First-principles data

Within the study of a defect (r2SCAN, against HSE06's band edges), a Cu interstitial in kesterite-type Cu<sub>2</sub>ZnGeTe<sub>4</sub> is found to have a ΔE<sub>f</sub> of the defect at midgap under optimal growth conditions for its formation of 1.12 eV and a ΔE<sub>f</sub> of the interstitial (E<sub>F</sub> at mid-gap, μ of the pure element) of 0.92 eV.
Within the study of adsorption in HSE06 (starting from r2SCAN's structures), the ZrCuGe (210) surface in Pnma, orthorhombic is found to have a ΔE_H* (HSE06) of -0.71 eV, a ΔE<sub>ads</sub>(OH) at the HSE06 level of -1.359 eV and a difference in adsorption energy (H minus OH) at the HSE06 level of 0.65 eV.
Within RPBE, Y<sub>2</sub>Cu<sub>2</sub>Pb in Cmmm, orthorhombic is found to have a H adsorption energy (RPBE) of -0.53 eV.
The (1-12) surface of NaNd3MnTi3O12 in P1 was studied in r²SCAN, where its surface energy σ equals 1.17 J/m^2.
Within r²SCAN, ScAg<sub>4</sub> in I4/m, tetragonal is found to have a ΔE<sub>f</sub> of -0.19 eV/atom.
the K<sub>3</sub>SbTe<sub>3</sub> (110) surface in P2<sub>1</sub>3, cubic was studied in r2SCAN+rVV10, where its surface energy σ equals 0.29 J/m^2.
Within r2SCAN+rVV10, KLa2Te3 in P-3m1 is found to have a D<sub>calc</sub> of 5.29 g/cm³, a decomposition energy ΔE<sub>d</sub> (compound minus competing phases) of 9 meV/atom, a cohesive energy per atom of 4.58 eV/atom and an electronic DOS g(E<sub>F</sub>) of 0.34 per eV per atom.
Within r²SCAN, the Zr<sub>4</sub>Zn<sub>2</sub>O (111) surface in Fd-3m, cubic is found to have a surface energy σ of 1.79 J/m^2.
CsOsRe2Se4Cl3 in Cc was studied in r2SCAN+rVV10, where its ΔE<sub>f</sub> equals -0.94 eV/atom.
Within r²SCAN, MgIr<sub>2</sub>O<sub>6</sub> in P4<sub>2</sub>/mnm, tetragonal is found to have a ΔE<sub>f</sub> of -1.35 eV/atom.
Rh3TlPbS2 in R-3m was studied in r2SCAN+rVV10, where its elastic shear modulus equals 49 GPa and its Young's modulus of elasticity equals 128 GPa.
Within r2SCAN+U, NiAs<sub>2</sub>O<sub>4</sub> in P4<sub>2</sub>/mbc, tetragonal is found to have a largest site-resolved magnetic moment of 1.70 Bohr magnetons, a volume magnetization μ<sub>0M</sub> of 0.00 T and an energy of the lowest non-ferromagnetic order relative to the ferromagnetic state of -7 meV per magnetic atom.
Within r2SCAN+rVV10, ScTe5 in Cmcm is found to have a magnetization M of 0.00 Bohr magnetons per atom.
Within the study of doping limits (r2SCAN, against HSE06's band edges), hexagonal Al<sub>4</sub>SiC<sub>4</sub> is found to have an E<sub>CBM</sub> − E<sub>pin</sub> for n-type doping of 0.81 eV and a larger of the n-type and p-type doping limits of 1.21 eV.
GdNi2Ga in Pmma was studied in r2SCAN+rVV10 (remark: the magnetic order is undecided), where its magnetization M equals 1.78 Bohr magnetons per atom.
ScGaO<sub>3</sub> in P6<sub>3</sub>cm, hexagonal was studied in r2SCAN+rVV10, where its bulk modulus B<sub>0</sub> equals 202 GPa.